{"compound": "amorphous WO3 with 4.1 OH/nm² (model of the native oxide on W)", "system": "reaction Ru(EtCp)(NC4H4) → RuC11H13N(H)* (in which the surface's O-H bond parts, with what it took from the surface in brackets; Ru(EtCp)(NC4H4) = (ethylcyclopentadienyl)(pyrrolyl)ruthenium), 1.46 nm² cell", "method": "ωB97M-V//r2SCAN+rVV10", "remark": "not checked against measurements; one patch of a glass that a learned potential made", "energy of the adsorbed products relative to the separated reactants [eV]": -1.54}
{"compound": "crystalline YF3", "space_group": "Pnma", "system": "etch reaction YF3(s) + 2 NH3(g) → YF3(NH3)2(g)", "method": "HSE06-D3(BJ)//r2SCAN+rVV10", "remark": "only r2SCAN+rVV10 has a lab check's verdict", "overall reaction energy per removed atom [eV]": 2.14}
{"compound": "amorphous Ga2O3 (a-Ga2O3)", "system": "O atom (bonded to 3 Ga; 2.74 Å from the defect) at interstitial H (charge +1; as a hydroxyl; nearest metals Ga at 2.4 Å, Ga at 2.5 Å, Ga at 3.0 Å, Ga at 3.3 Å and Ga at 3.4 Å)", "method": "DFT-r2SCAN", "remark": "such values missed their lab check; a learned potential made the glass", "oxygen-17 quadrupolar coupling C_Q [MHz]": 4.02, "asymmetry parameter η of the electric field gradient tensor": 0.33}
{"compound": "ZrO2 in the tetragonal P42/nmc structure with Dy replacing 12.5% of the cations, charge-balanced by vacancies on 3.12% of the O sites", "system": "stress-free, one quasi-random Zr28Dy4O62 cell", "method": "r2SCAN+rVV10", "remark": "not checked against measurements", "mean electronic dielectric constant": 4.97}
{"compound": "gas-phase dissociation SnMe3(SMe)⁻ → SnMe3 + SMe⁻", "method": "ωB97M-V//ωB97X-D3(BJ)", "remark": "not checked against measurements; the ion is at best metastable", "D(0 K) [eV]": 1.15}
{"compound": "H3PO4-aided aqueous reaction of water with the SiCN model cluster Si(OH)3-N(CH3)2 that breaks the Si–N bond", "system": "3 further explicit waters, etchant at 1 mol/L, associative path", "method": "ωB97M-V/SMD//B3LYP-D4", "remark": "this method missed its lab check; in ωB97M-V/SMD it lies below a neighboring minimum, so is no barrier from that side", "Gibbs free energy change from the isolated reactants to the second transition state (hydrogen transfer) at 25 °C [kJ/mol]": -15.9}
{"compound": "rock-salt magnesia", "system": "Li interstitial defect, charge +1, no free-carrier scattering, 1e20 defects/cm³", "method": "HSE06 (partly with r2SCAN force constants) + T-matrix and Boltzmann transport", "remark": "the same calculation in r2SCAN missed its lab check on dopants that give free carriers; the defect's scattering is probably a little low", "phonon thermal conductivity kph at 300 K for a Casimir length of 20 nm [W/mK]": 16.2, "phonon thermal conductivity kph at 300 K for a Casimir length of 100 nm [W/mK]": 25.3, "phonon thermal conductivity kph at 300 K for a Casimir length of 1000 nm [W/mK]": 34.6}
{"compound": "the aqueous cleavage of the Si-N bond of SiH2(NH2)-NHSiH3 (a cluster model of hydrogen-rich nitride or polysilazane) by HF2⁻", "system": "3 further explicit waters, etchant at 1 mol/L, associative path", "method": "B3LYP-D4/C-PCM", "remark": "this method missed its lab check; probably overstates the barrier, as another protonated group would leave first; ωB97M-V's Si-N barriers are far below those from measured etch rates", "free energy difference at 25 °C between the two points that fix the ωB97M-V barrier (upper minus lower) [kJ/mol]": 49.0}
{"compound": "diamond (carbon)", "system": "B–H complex (B_C–H_i), charge 0, C1 but nearly Cs symmetry, local vibrational mode: the 2nd highest of 3", "method": "RPBE at r2SCAN's lattice", "ω_harm [1/cm]": 2069}
{"compound": "amorphous In2O3 (a-In2O3)", "system": "O atom (bonded to 3 In; 3.72 Å from the defect) at an O vacancy (charge +2; the missing O was bonded to 3 In; nearest metals In at 2.5 Å, In at 2.9 Å, In at 3.2 Å, In at 3.6 Å and In at 3.8 Å)", "method": "LAK on r2SCAN geometries", "remark": "such values missed their lab check; a learned potential made the glass; includes a lasting rearrangement of the glass", "oxygen-17 quadrupolar coupling C_Q [MHz]": -4.35}
{"compound": "vacant O site near the boundary between non-crystalline HfO2 and non-crystalline In3GaZn2O8", "system": "1.4 Å into the amorphous HfO2 from interface 2, total charge 0, reaction: the O vacancy + H2 → 2 H on its cations", "method": "r2SCAN+rVV10", "remark": "one path at one site in one model; the H2 is bound to the site; the start is hardly a minimum; not checked against measurements", "forward energy barrier [eV]": 0.02, "EFS − EIS [eV]": -1.23}
{"compound": "stack of α-In2Se3-type In2S3 (fourfold side down), α-In2Se3-type In2S3 (fourfold side down) and α-In2Se3-type In2S3 (fourfold side up) (bottom to top) in AbBcA BaAcB AcBbA stacking", "system": "sites lettered from the bottom, anions in capitals", "method": "rev-vdW-DF2 with spin-orbit coupling", "remark": "not checked against measurements; rough, as the gap is nearly or fully closed; a negative gap means that bands overlap", "calculated Eg [eV]": -0.09}